First-principles data

a-In–Ga–Zn–O with cation ratio In:Ga:Zn = 3:1:1, H atom (of a hydroxyl; nearest O at 0.969 and 2.01 Å; its O has Zn at 1.95 Å (which has 4 O), Zn at 2.03 Å (4 O), In at 2.18 Å (5 O)) at interstitial H (charge -1; as a hydroxyl; nearest metals Zn at 2.3 Å, Zn at 2.5 Å, In at 2.5 Å, In at 2.8 Å and Ga at 3.0 Å)
functional: LAK on r2SCAN geometries
remark: such values missed their lab check, which had only other elements; a learned potential made the glass; metals trap two of the electrons, and in HSE06 such forms are almost never as stable as charge +1; includes a lasting rearrangement of the glass
C_Q(²H): 0.289 MHz
EFG asymmetry parameter η: 0.02

a-In–Ga–Zn–O with cation ratio In:Ga:Zn = 2:1:1, H atom (neighbours In at 1.84 Å (which has 5 O), Zn at 1.86 Å (4 O), Zn at 1.87 Å (4 O); nearest O at 2.33 and 2.37 Å) at interstitial H (charge -1; as H on metal; nearest metals In at 1.8 Å, Zn at 1.9 Å, Zn at 1.9 Å, Zn at 2.3 Å and Ga at 3.2 Å)
functional: r2SCAN meta-GGA
remark: such values missed their lab check, which had only other elements; a learned potential made the glass; usually not the lowest form at this charge
C_Q(²H): 0.045 MHz
EFG asymmetry parameter η: 0.66

amorphous InGaZnO4 (cooled at 270 K/ps), H atom (neighbours Ga at 1.65 Å (which has 3 O), Zn at 1.83 Å (3 O); nearest O at 2.71 and 2.78 Å) at an O vacancy holding two H (charge 0; as two H on metals; the missing O was bonded to 1 In, 1 Ga and 2 Zn; nearest metals Ga at 1.9 Å, Zn at 2.1 Å, Zn at 3.1 Å, In at 3.3 Å and In at 3.4 Å)
functional: HSE06 on r2SCAN geometries
remark: such values missed their lab check, which had only other elements; a learned potential made the glass; includes a lasting rearrangement of the glass
C_Q(²H): 0.082 MHz
EFG asymmetry parameter η: 0.09

a-In–Ga–Zn–O with cation ratio In:Ga:Zn = 2:1:2, H atom (neighbours Zn at 1.72 Å (which has 3 O), Zn at 1.72 Å (3 O), In at 2.34 Å (5 O); nearest O at 2.64 and 2.67 Å) at an O vacancy holding one H (charge +1; as H on metal; the missing O was bonded to 2 In and 2 Zn; nearest metals Zn at 1.8 Å, Zn at 1.9 Å, In at 2.2 Å, In at 2.6 Å and Ga at 3.4 Å)
functional: LAK on r2SCAN geometries
remark: such values missed their lab check, which had only other elements; a learned potential made the glass
C_Q(²H): -0.041 MHz
EFG asymmetry parameter η: 0.82

a-InZnO (In:Zn = 1:1), H atom (of a hydroxyl; nearest O at 0.972 and 2.28 Å; its O has Zn at 2.06 Å (which has 4 O), In at 2.28 Å (6 O), In at 2.29 Å (6 O)) at interstitial H (charge +1; as a hydroxyl; nearest metals Zn at 2.5 Å, In at 2.6 Å, In at 2.6 Å, Zn at 2.6 Å and Zn at 2.9 Å)
functional: HSE06 on r2SCAN geometries
remark: such values missed their lab check, which had only other elements; a learned potential made the glass; includes a lasting rearrangement of the glass
C_Q(²H): 0.280 MHz
EFG asymmetry parameter η: 0.03

a-In–Ga–Zn–O with cation ratio In:Ga:Zn = 4:2:3, H atom (neighbours Zn at 1.69 Å (which has 4 O), In at 1.95 Å (5 O); nearest O at 2.53 and 2.54 Å) at interstitial H (charge -1; as H on metal; nearest metals Zn at 1.7 Å, In at 2.0 Å, Ga at 2.5 Å, Zn at 3.0 Å and In at 3.1 Å)
functional: HSE06 on r2SCAN geometries
remark: such values missed their lab check, which had only other elements; a learned potential made the glass; usually not the lowest form at this charge; includes a lasting rearrangement of the glass
C_Q(²H): 0.069 MHz
EFG asymmetry parameter η: 0.10

a-InZnO (In:Zn = 5:1), H atom (of a hydroxyl; nearest O at 0.974 and 2.25 Å; its O has In at 2.10 Å (which has 5 O), In at 2.23 Å (5 O), In at 2.30 Å (5 O)) at interstitial H (charge -1; as a hydroxyl; nearest metals In at 2.4 Å, In at 2.7 Å, In at 2.7 Å, In at 2.7 Å and In at 2.8 Å)
functional: HSE06 on r2SCAN geometries
remark: such values missed their lab check, which had only other elements; a learned potential made the glass; it may ionize in a larger cell; metals trap two of the electrons, and in HSE06 such forms are almost never as stable as charge +1
C_Q(²H): 0.272 MHz
EFG asymmetry parameter η: 0.04

am-In<sub>2</sub>O<sub>3</sub>, H atom (of a hydroxyl; nearest O at 0.989 and 1.84 Å; its O has In at 2.14 Å (which has 5 O), In at 2.25 Å (6 O)) at interstitial H (charge +1; as a hydroxyl; nearest metals In at 2.7 Å, In at 2.7 Å, In at 2.8 Å, In at 3.1 Å and In at 3.3 Å)
functional: LAK on r2SCAN geometries
remark: such values missed their lab check, which had only other elements; a learned potential made the glass; includes a lasting rearrangement of the glass
C_Q(²H): 0.222 MHz
EFG asymmetry parameter η: 0.03

a-InGaO (In:Ga = 1:2), H atom (of a hydroxyl; nearest O at 1.000 and 1.61 Å; its O has In at 2.13 Å (which has 6 O), In at 2.19 Å (5 O), In at 2.30 Å (6 O)) at interstitial H (charge +1; as a hydroxyl; nearest metals Ga at 2.5 Å, In at 2.6 Å, In at 2.6 Å, In at 2.9 Å and In at 2.9 Å)
functional: HSE06 on r2SCAN geometries
remark: such values missed their lab check, which had only other elements; a learned potential made the glass; includes a lasting rearrangement of the glass
C_Q(²H): 0.193 MHz
EFG asymmetry parameter η: 0.10

amorphous In-Zn oxide (In:Zn = 2:1), H atom (of a hydroxyl; nearest O at 0.991 and 1.71 Å; its O has In at 2.13 Å (which has 6 O), In at 2.22 Å (6 O)) at interstitial H (charge -1; as a hydroxyl; nearest metals In at 2.6 Å, Zn at 2.7 Å, In at 2.7 Å, In at 2.7 Å and Zn at 2.8 Å)
functional: HSE06 on r2SCAN geometries
remark: such values missed their lab check, which had only other elements; a learned potential made the glass; it may ionize in a larger cell; metals trap two of the electrons, and in HSE06 such forms are almost never as stable as charge +1
C_Q(²H): 0.215 MHz
EFG asymmetry parameter η: 0.01

a-GaZnO (Ga:Zn = 1:5), H atom (neighbours Zn at 1.67 Å (which has 3 O), Zn at 1.74 Å (3 O); nearest O at 2.90 and 2.92 Å) at an O vacancy holding one H (charge -1; as H on metal; the missing O was bonded to 1 Ga and 2 Zn; nearest metals Zn at 1.8 Å, Zn at 2.1 Å, Zn at 2.7 Å, Zn at 2.7 Å and Ga at 2.9 Å)
functional: r2SCAN meta-GGA
remark: such values missed their lab check, which had only other elements; a learned potential made the glass; metals trap two of the electrons, and in HSE06 such forms are almost never as stable as charge +1
C_Q(²H): 0.050 MHz
EFG asymmetry parameter η: 0.56

a-In–Ga–Zn–O with cation ratio In:Ga:Zn = 2:3:1, H atom (of a hydroxyl; nearest O at 0.979 and 1.96 Å; its O has Ga at 1.91 Å (which has 5 O), In at 2.16 Å (6 O)) at interstitial H (charge +1; as a hydroxyl; nearest metals Ga at 2.4 Å, Ga at 2.7 Å, In at 2.7 Å, Zn at 2.8 Å and Ga at 2.9 Å)
functional: LAK on r2SCAN geometries
remark: such values missed their lab check, which had only other elements; a learned potential made the glass
C_Q(²H): 0.251 MHz
EFG asymmetry parameter η: 0.09

a-In–Ga–Zn–O with cation ratio In:Ga:Zn = 3:1:2, H atom (neighbours In at 1.77 Å (which has 4 O), In at 2.34 Å (5 O), In at 2.35 Å (5 O); nearest O at 2.43 and 2.68 Å) at an O vacancy holding one H (charge +1; as H on metal; the missing O was bonded to 4 In; nearest metals In at 2.0 Å, In at 2.3 Å, In at 2.4 Å, In at 2.4 Å and In at 3.4 Å)
functional: r2SCAN meta-GGA
remark: such values missed their lab check, which had only other elements; a learned potential made the glass; the structure isn't a minimum in HSE06; includes a lasting rearrangement of the glass
C_Q(²H): 0.050 MHz
EFG asymmetry parameter η: 0.12

amorphous In-Ga-Zn oxide (In:Ga:Zn = 1:1:4), H atom (of a hydroxyl; nearest O at 0.976 and 2.20 Å; its O has Zn at 2.01 Å (which has 5 O), Zn at 2.05 Å (4 O), Zn at 2.12 Å (5 O)) at an O vacancy holding two H (charge +2; as one H on metal and a hydroxyl; the missing O was bonded to 4 Zn; nearest metals Zn at 2.0 Å, Zn at 2.3 Å, Zn at 2.3 Å, Zn at 2.3 Å and Zn at 3.5 Å)
functional: HSE06 on r2SCAN geometries
remark: such values missed their lab check, which had only other elements; a learned potential made the glass
C_Q(²H): 0.269 MHz
EFG asymmetry parameter η: 0.04

a-In–Ga–Zn–O with cation ratio In:Ga:Zn = 1:2:1, H atom (of a hydroxyl; nearest O at 0.978 and 1.85 Å; its O has Zn at 1.94 Å (which has 4 O), Ga at 1.96 Å (5 O), Zn at 2.23 Å (5 O)) at interstitial H (charge +1; as a hydroxyl; nearest metals Ga at 2.3 Å, Zn at 2.4 Å, Ga at 2.5 Å, Zn at 2.7 Å and Ga at 2.9 Å)
functional: r2SCAN meta-GGA
remark: such values missed their lab check, which had only other elements; a learned potential made the glass
C_Q(²H): 0.257 MHz
EFG asymmetry parameter η: 0.06

amorphous In-Ga-Zn oxide (In:Ga:Zn = 2:1:3), H atom (of a hydroxyl; nearest O at 0.980 and 1.80 Å; its O has Zn at 2.01 Å (which has 4 O), Ga at 2.19 Å (5 O), In at 2.21 Å (6 O)) at interstitial H (charge +1; as a hydroxyl; nearest metals Zn at 2.3 Å, In at 2.3 Å, Zn at 2.4 Å, Ga at 2.7 Å and Zn at 3.0 Å)
functional: r2SCAN meta-GGA
remark: such values missed their lab check, which had only other elements; a learned potential made the glass
C_Q(²H): 0.252 MHz
EFG asymmetry parameter η: 0.05

amorphous In-Ga-Zn oxide (In:Ga:Zn = 5:1:6), H atom (of a hydroxyl; nearest O at 0.971 and 2.73 Å; its O has Zn at 1.99 Å (which has 4 O), Zn at 2.08 Å (4 O), In at 2.35 Å (6 O)) at interstitial H (charge -1; as a hydroxyl; nearest metals Zn at 2.4 Å, Zn at 2.5 Å, In at 2.7 Å, Zn at 2.9 Å and Zn at 3.3 Å)
functional: LAK on r2SCAN geometries
remark: such values missed their lab check, which had only other elements; a learned potential made the glass; it may ionize in a larger cell; metals trap two of the electrons, and in HSE06 such forms are almost never as stable as charge +1
C_Q(²H): 0.289 MHz
EFG asymmetry parameter η: 0.01

a-In–Ga–Zn–O with cation ratio In:Ga:Zn = 10:1:1, H atom (neighbours In at 1.84 Å (which has 4 O), In at 1.99 Å (4 O); nearest O at 2.79 and 2.84 Å) at an O vacancy holding one H (charge +1; as H on metal; the missing O was bonded to 3 In and 1 Zn; nearest metals In at 2.1 Å, In at 2.2 Å, Zn at 2.4 Å, In at 2.8 Å and In at 3.4 Å)
functional: HSE06 on r2SCAN geometries
remark: such values missed their lab check, which had only other elements; a learned potential made the glass
C_Q(²H): 0.058 MHz
EFG asymmetry parameter η: 0.20

amorphous In-Ga-Zn oxide (In:Ga:Zn = 1:1:2), H atom (neighbours In at 1.71 Å (which has 4 O), Zn at 1.84 Å (3 O); nearest O at 2.58 and 2.58 Å; H at 2.23 Å) at an O vacancy holding two H (charge 0; as two H on metals; the missing O was bonded to 2 In and 2 Zn; nearest metals Zn at 2.1 Å, Zn at 2.2 Å, In at 2.2 Å, In at 2.5 Å and Zn at 3.5 Å)
functional: r2SCAN meta-GGA
remark: such values missed their lab check, which had only other elements; a learned potential made the glass
C_Q(²H): 0.087 MHz
EFG asymmetry parameter η: 0.07

a-InZnO (In:Zn = 1:2), H atom (of a hydroxyl; nearest O at 1.010 and 1.58 Å; its O has Zn at 2.02 Å (which has 4 O), In at 2.16 Å (5 O), In at 2.34 Å (6 O)) at interstitial H (charge +1; as a hydroxyl; nearest metals Zn at 2.4 Å, Zn at 2.6 Å, Zn at 2.6 Å, In at 2.7 Å and In at 2.8 Å)
functional: HSE06 on r2SCAN geometries
remark: such values missed their lab check, which had only other elements; a learned potential made the glass
C_Q(²H): 0.170 MHz
EFG asymmetry parameter η: 0.07

a-GaZnO (Ga:Zn = 1:2), H atom (neighbours Ga at 1.54 Å (which has 3 O); nearest O at 2.71 and 2.90 Å) at an O vacancy holding one H (charge +1; as H on metal; the missing O was bonded to 2 Ga and 2 Zn; nearest metals Ga at 1.7 Å, Zn at 2.5 Å, Zn at 2.7 Å, Zn at 3.4 Å and Ga at 3.6 Å)
functional: r2SCAN meta-GGA
remark: such values missed their lab check, which had only other elements; a learned potential made the glass; includes a lasting rearrangement of the glass
C_Q(²H): 0.083 MHz
EFG asymmetry parameter η: 0.05

amorphous In-Ga oxide (In:Ga = 1:1), H atom (of a hydroxyl; nearest O at 0.989 and 1.61 Å; its O has In at 2.11 Å (which has 5 O), In at 2.12 Å (6 O)) at interstitial H (charge -1; as a hydroxyl; nearest metals Ga at 2.6 Å, In at 2.6 Å, In at 2.6 Å, In at 2.7 Å and In at 3.2 Å)
functional: r2SCAN meta-GGA
remark: such values missed their lab check, which had only other elements; a learned potential made the glass; it may ionize in a larger cell; metals trap two of the electrons, and in HSE06 such forms are almost never as stable as charge +1
C_Q(²H): 0.213 MHz
EFG asymmetry parameter η: 0.06

a-InZnO (In:Zn = 1:3), H atom (of a hydroxyl; nearest O at 0.985 and 1.86 Å; its O has Zn at 2.05 Å (which has 4 O), Zn at 2.06 Å (4 O), Zn at 2.08 Å (5 O)) at interstitial H (charge +1; as a hydroxyl; nearest metals Zn at 2.5 Å, Zn at 2.5 Å, Zn at 2.6 Å, Zn at 2.6 Å and Zn at 2.6 Å)
functional: LAK on r2SCAN geometries
remark: such values missed their lab check, which had only other elements; a learned potential made the glass; includes a lasting rearrangement of the glass
C_Q(²H): 0.234 MHz
EFG asymmetry parameter η: 0.07

a-In–Ga–Zn–O with cation ratio In:Ga:Zn = 1:3:2, H atom (neighbours In at 1.82 Å (which has 4 O); nearest O at 2.70 and 2.73 Å) at interstitial H (charge -1; as H on metal; nearest metals In at 1.8 Å, Ga at 2.7 Å, Ga at 2.7 Å, Zn at 2.8 Å and Zn at 2.9 Å)
functional: r2SCAN meta-GGA
remark: such values missed their lab check, which had only other elements; a learned potential made the glass; usually not the lowest form at this charge
C_Q(²H): 0.045 MHz
EFG asymmetry parameter η: 0.00